DFT results

r2SCAN with HSE06's shift gives amorphous La55Al45 oxynitride with 27% N (remark: a learned potential made the glass) a calculated Tauc bandgap E<sub>g</sub> of 3.737 eV and a refractive index at a wavelength of 633 nm of 2.090.
r2SCAN with HSE06's shift gives non-crystalline (SiO<sub>2</sub>)<sub>0.689</sub>(BaO)<sub>0.219</sub>(B<sub>2</sub>O<sub>3</sub>)<sub>0.093</sub> (remark: a learned potential made the glass) a calculated Tauc bandgap E<sub>g</sub> of 6.484 eV and a refractive index at a wavelength of 633 nm of 1.567.
r2SCAN with HSE06's shift predicts that non-crystalline (Ta<sub>2</sub>O<sub>5</sub>)<sub>0.399</sub>(GeO<sub>2</sub>)<sub>0.601</sub> (remark: a learned potential made the glass) has a calculated Tauc bandgap E<sub>g</sub> of 5.002 eV and a refractive index at a wavelength of 633 nm of 1.913.
r2SCAN with HSE06's shift gives amorphous Si69Al25B6 oxide (remark: a learned potential made the glass) a calculated Tauc bandgap E<sub>g</sub> of 6.820 eV and a refractive index at a wavelength of 633 nm of 1.492.
r2SCAN with HSE06's shift gives non-crystalline (Bi<sub>2</sub>O<sub>3</sub>)<sub>0.361</sub>(BaO)<sub>0.422</sub>(HfO<sub>2</sub>)<sub>0.218</sub> (remark: a learned potential made the glass) a calculated Tauc bandgap E<sub>g</sub> of 3.299 eV and a refractive index at a wavelength of 633 nm of 2.117.
r2SCAN with HSE06's shift gives non-crystalline (SiO<sub>2</sub>)<sub>0.549</sub>(Al<sub>2</sub>O<sub>3</sub>)<sub>0.099</sub>(SrO)<sub>0.198</sub>(TiO<sub>2</sub>)<sub>0.154</sub> (remark: a learned potential made the glass) a calculated Tauc bandgap E<sub>g</sub> of 4.843 eV and a refractive index at a wavelength of 633 nm of 1.663.
r2SCAN with HSE06's shift gives non-crystalline Ga<sub>14</sub>Ge<sub>37</sub>Te<sub>49</sub> (remark: a learned potential made the glass; this method failed a lab check: Tauc gap, between like materials) a calculated Tauc bandgap E<sub>g</sub> of 0.551 eV.
r2SCAN with HSE06's shift predicts that non-crystalline (La<sub>2</sub>O<sub>3</sub>)<sub>0.477</sub>(SiO<sub>2</sub>)<sub>0.344</sub>(Al<sub>2</sub>O<sub>3</sub>)<sub>0.086</sub>(ZrO<sub>2</sub>)<sub>0.094</sub> (remark: a learned potential made the glass) has a calculated Tauc bandgap E<sub>g</sub> of 5.556 eV and a refractive index at a wavelength of 633 nm of 1.931.
r2SCAN with HSE06's shift gives non-crystalline (SiO<sub>2</sub>)<sub>0.734</sub>(B<sub>2</sub>O<sub>3</sub>)<sub>0.266</sub> (remark: a learned potential made the glass) a calculated Tauc bandgap E<sub>g</sub> of 8.329 eV and a refractive index at a wavelength of 633 nm of 1.476.
r2SCAN with HSE06's shift gives non-crystalline Ag<sub>23</sub>Si<sub>26</sub>Se<sub>51</sub> (remark: a learned potential made the glass; this method failed a lab check: Tauc gap, between like materials) a calculated Tauc bandgap E<sub>g</sub> of 1.657 eV.
r2SCAN with HSE06's shift predicts that non-crystalline (La<sub>2</sub>O<sub>3</sub>)<sub>0.393</sub>(TiO<sub>2</sub>)<sub>0.519</sub>(Y<sub>2</sub>O<sub>3</sub>)<sub>0.089</sub> (remark: a learned potential made the glass) has a calculated Tauc bandgap E<sub>g</sub> of 4.635 eV and a refractive index at a wavelength of 633 nm of 2.108.
r2SCAN with HSE06's shift gives non-crystalline Al<sub>0.54</sub>Mg<sub>0.46</sub>O<sub>0.788</sub>N<sub>0.322</sub> (remark: a learned potential made the glass) a calculated Tauc bandgap E<sub>g</sub> of 3.665 eV and a refractive index at a wavelength of 633 nm of 1.805.